DFT results

At the rev-vdW-DF2 level, BHOC(CF3)(CHC(CF3)(O)) adsorbed on the Ru(0001) surface (remark: this method missed its lab check; some starts fell apart, so it may be short-lived) shows a ΔE_f (references: BH3(g), H2O(g), CH4(g), HF(g), H2(g)) of 5.34 eV.

According to hybrid DFT (HSE06), interstitial O in amorphous In-Zn oxide (In:Zn = 1:1) (at a site where it rests at charge 0 as a peroxide ion, with O bonded to Zn at 2.16 Å, In at 2.18 Å, In at 2.30 Å, and O bonded to Zn at 2.16 Å, In at 2.16 Å, In at 2.39 Å, Fermi level at the conduction band minimum, against ½O2) (remark: a learned potential made the glass; not checked against measurements, and a related check on crystals missed; a single hole may be bound too weakly; one site in one model; a lower form of another sort isn't counted) has an E^f (q = -1) of 0.83 eV.

According to rev-vdW-DF2, SiN(C(CH3)(NCH3))(CH3) adsorbed at the (111) facet of Rh (remark: this method missed its lab check) has a reaction energy of formation from gaseous CH4, NH3, SiH4 and H2 of 1.55 eV.

At the hybrid DFT (HSE06) level, a substitutional fluorine impurity (F_O) in an amorphous oxide of In and Ga in the atomic ratio 1:1 (at an O site with original bond lengths of 1.84 and 1.86 Å (Ga–O) and 2.08 Å (In–O), E_F at the CBM, relative to ½F2 and ½O2) (remark: a learned potential made the glass; not checked against measurements; one site in one model; includes a lasting rearrangement of the glass) shows an E^f (q = -1) of 1.71 eV.

According to r²SCAN+rVV10//rev-vdW-DF2, the CH3CHC–MoSi2(110) adsorption system (tetragonal substrate, molybdenum/silicon surface termination) (remark: the same calculation in rev-vdW-DF2 missed its lab check) has a formation energy with CH4(g) and H2(g) as reference states of 2.31 eV.

At the hybrid DFT (HSE06) level, Cl interstitial in 1:3:2 (In:Ga:Zn) amorphous In-Ga-Zn oxide (at a site where it rests at charge -1 as a chloride ion, with Cl bonded to Zn at 2.52 Å, Ga at 2.59 Å, Ga at 2.64 Å, In at 2.93 Å, Fermi level at the conduction band minimum, against ½Cl2) (remark: a learned potential made the glass; not checked against measurements; one site in one model; includes a lasting rearrangement of the glass) shows an E^f (q = -1) of -1.28 eV.

According to DD-PBE0, interstitial O in amorphous InGaZnO4 of low density (4.75 g/cm³) (at a site where it rests at charge 0 as a peroxide ion, with O bonded to Ga at 1.90 Å, In at 2.28 Å, and O bonded to Zn at 2.15 Å, In at 2.25 Å, In at 2.26 Å, Fermi level at the conduction band minimum, against ½O2) (remark: a learned potential made the glass; not checked against measurements, and a related check on crystals missed; a single hole may be bound too weakly; one site in one model) has an E^f (q = -1) of -0.45 eV.

At the RPBE//rev-vdW-DF2 level, AlH(CH3) adsorbed on Al-terminated RuAl(100) (remark: the same calculation in rev-vdW-DF2 missed its lab check) shows an E_form (ref. Al(s), CH4(g)) of 0.54 eV.

According to r²SCAN+rVV10//rev-vdW-DF2, ring fragment cyclo[CH(Si)CHCHCHCH] adsorbed on the Si-terminated NiSi2(111) facet (remark: the same calculation in rev-vdW-DF2 missed its lab check) has a formation energy w.r.t. SiH4(g) + CH4(g) + H2(g) of 5.93 eV.

According to rev-vdW-DF2, Al(CH3CH(CH2)CH3)3Cl adsorbed on the Al/Co-terminated CoAl(110) surface (remark: this method missed its lab check) has an E_form using solid Al and CH4, HCl and H2 gases as references of 4.98 eV.

At the RPBE//rev-vdW-DF2 level, CH2C(CH)CH adsorbed on Ru/Si-terminated CsCl-type RuSi(110) (remark: the same calculation in rev-vdW-DF2 missed its lab check) shows a formation energy with CH4(g) and H2(g) as reference states of 6.72 eV.

According to r²SCAN+rVV10//rev-vdW-DF2, O_ad on the Co/Si-terminated (110) facet of CoSi2 (remark: the same calculation in rev-vdW-DF2 missed its lab check) has a formation energy with H2O(g) and H2(g) as reference states of -1.37 eV.

According to RPBE//rev-vdW-DF2, CH2C(CH2)NCHCH adsorbed on Ni/Si-terminated NiSi(010) (axes b < a < c) (remark: the same calculation in rev-vdW-DF2 missed its lab check) has a formation energy w.r.t. CH4(g) + NH3(g) + H2(g) of 6.24 eV.

According to RPBE//rev-vdW-DF2, the AlI2 adsorbate on the Al/Sc-terminated Al3Sc(111) facet (remark: the same calculation in rev-vdW-DF2 missed its lab check) has an E_form (ref. Al(s), HI(g), H2(g)) of -2.56 eV.

According to optB88-vdW//rev-vdW-DF2, adsorbed cyclo-BBB on the (211) surface of iridium (remark: the same calculation in rev-vdW-DF2 missed its lab check; some starts fell apart, so it may be short-lived) has a formation energy with BH3(g) and H2(g) as reference states of -3.28 eV.

At the optB88-vdW//rev-vdW-DF2 level, Al(CH3)2Cp adsorbed on Al-terminated γ-TiAl(110) (remark: the same calculation in rev-vdW-DF2 missed its lab check; some starts fell apart, so it may be short-lived) shows a formation energy (against Al(CH3)2Cp(g)) of -1.10 eV and an E_form (ref. Al(s), CH4(g), H2(g)) of 5.75 eV.

At the HISS level, a substitutional nitrogen impurity (N_O) in an amorphous oxide of In and Zn in the atomic ratio 1:2 (O site with bond lengths of 1.95, 2.03 Å (O–Zn) and 2.12, 2.51 Å (O–In) before defect formation, ε_F at the CBM, μ = ½E(N2) and ½E(O2)) (remark: a learned potential made the glass; not checked against measurements, and a related check on crystals missed; a single hole may be bound too weakly; one site in one model) shows an E^f (q = 0) of 4.73 eV.

At the RPBE//rev-vdW-DF2 level, SiHCH3 on Si-terminated tetragonal WSi2(112) (remark: the same calculation in rev-vdW-DF2 missed its lab check) shows a formation energy w.r.t. CH4(g) + SiH4(g) + H2(g) of 0.10 eV.

At the r²SCAN+rVV10//rev-vdW-DF2 level, BHN(CH3)2 adsorbed on Mo(111) (remark: the same calculation in rev-vdW-DF2 missed its lab check) shows a reaction energy of formation from gaseous BH3, NH3, CH4 and H2 of -1.37 eV.

At the HISS level, self-trapped holes (a peroxide at charge +2) in amorphous Ga-Zn oxide (Ga:Zn = 1:5) (mean over sites at the top of the valence band, Fermi level at the conduction band minimum, against the perfect film) (remark: a learned potential made the glass; not checked against measurements, and a related check on crystals missed) shows an E^f (q = +2) of 4.79 eV.

At the HISS level, a single H2O inserted into amorphous In-Ga-Zn oxide (10:1:1 cation ratio) as an intact molecule or an OH pair (at a site beside a void where it rests at charge 0 as two hydroxyls, with O bonded to In at 2.18 Å, In at 2.29 Å, In at 2.45 Å, and O bonded to Zn at 2.07 Å, In at 2.29 Å, In at 2.44 Å, Fermi level at the conduction band minimum, against water vapour) (remark: a learned potential made the glass; not checked against measurements, and a related check on crystals missed; without dispersion; one site in one model; includes a lasting rearrangement of the glass) shows an E^f (q = 0) of -1.41 eV.

At the hybrid DFT (HSE06) level, interstitial molecular O2 in amorphous In2O3 (average over void-adjacent sites, E_F = E_C, referenced to gas-phase O2) (remark: a learned potential made the glass; not checked against measurements, and a related check on crystals missed; without dispersion) shows an E^f (q = 0) of 1.22 eV, an E^f (q = -1) of 0.86 eV and an E^f (q = -2) of 0.76 eV.

According to r²SCAN+rVV10//rev-vdW-DF2, SiBrI on a ScSi(010) surface terminated by both Sc and Si atoms (indexed with c < a < b) (remark: the same calculation in rev-vdW-DF2 missed its lab check; some starts fell apart, so it may be short-lived) has a reaction energy of formation from gaseous HBr, SiH4, HI and H2 of -3.38 eV.

At the r²SCAN+rVV10//rev-vdW-DF2 level, CH2CHCH adspecies on the Si-terminated (011) surface of PtSi (cell axes b < a < c) (remark: the same calculation in rev-vdW-DF2 missed its lab check) shows a formation energy with CH4(g) and H2(g) as reference states of 2.07 eV.